With r²SCAN+rVV10, we obtain for quadruple perovskite SrFe4Cu3O12 (space group Im-3) a density of states within about 0.4 eV of the Fermi level of 0.237 states/eV per atom, a spin polarisation near the Fermi level of 12.48 % and a largest spin moment on one atom of 3.248 μB. Calculations on B1 Mg2 Pt6 (space group Fm-3m) with LDA yield a density of states within about 0.4 eV of the Fermi level of 0.511 states/eV per atom. Calculations on the (010) surface of MgHg2Te3 (space group Cc) (13.7 Å film) with r²SCAN+D3(BJ) yield an ionization potential of 5.31 eV. Calculations on a (100)-oriented Ga1 In1 Na2 Se4 surface (space group I-4) (16.8 Å film) with PBEsol yield an electron affinity of 4.33 eV. With r²SCAN+rVV10, we obtain for an isolated sheet of F2 Mn1 S6 (space group C2/m) (2 layers) (remark: not the ground state) a magnetic moment of 0.56 μB/atom. With r²SCAN, we obtain for the (110) surface of V3Rh7 (space group C2/m) (14.5 Å film) a density of states within about 0.2 eV of the Fermi level of 0.886 states/eV per atom. Calculations on an isolated sheet of S2 Se1 Sn2 Te1 (space group Pm) (1 layer) with r²SCAN+rVV10 (remark: doubtful) yield an electron affinity of 5.70 eV. With PBEsol, we obtain for As1 Bi2 La6 Te3 (space group P-1) a density of states within about 0.4 eV of the Fermi level of 0.463 states/eV per atom.